First-principles data

* transition state of the gas-phase protolysis NbH3Cp2 + HI → NbH3CpI + CpH, singlet path, step 2 of 2: ωB97X-D3(BJ) niobium–carbon distance for the bond that the reaction cleaves 2.42 Å, MBO(Nb–C) for the bond broken during the reaction 1.38, hydrogen–iodine distance for the bond that the reaction cleaves 2.42 Å, MBO(H–I) for the bond broken during the reaction 0.17, Nb–I distance (bond formed in the reaction) 3.65 Å, Mayer bond order (MBO) of the Nb–I bond created during the reaction 0.33